First-principles data

## bare non-crystalline HfO2, C atom (in C2H3O2; bonded to 2 O and C) of reacted acetic acid (split into C2H3O2 (on Hf) and H (on O)), coverage = 0.84/nm2
r2SCAN ΔSCF on r2SCAN+rVV10 geometries results
remark: its lab check passed, but had no case like this; one small patch, and a learned potential made the glass; other products may be lower; less sure, as electrons probably drifted into a level that the hole pulls down
EB(C 1s) (adsorbate-free surface E_vac = 0, calibrated to one experimental line): 293.93 eV